DFT results

r²SCAN+U+rVV10 gives KTlFeBr5 (potassium thallium iron bromide) in C2/c a principal component of the electric field gradient at the potassium site of -2.32 ×10²¹ V/m², a η_Q(K) of 0.18, a modulus of the potassium nuclear quadrupole coupling e²Qq/h of 3.38 MHz, a highest NQR transition frequency for K of 1.70 MHz, a principal component of the electric field gradient at the thallium site of -22.2 ×10²¹ V/m² and a η_Q(Tl) of 0.56.
DFT (r2SCAN) gives the Mg-Pt-Ga compound MgPt6Ga8 in R-3 a ⟨q_Bader⟩(Mg) of 1.63 e, a ⟨q_Bader⟩(Pt) of -1.25 e and a ⟨q_Bader⟩(Ga) of 0.73 e.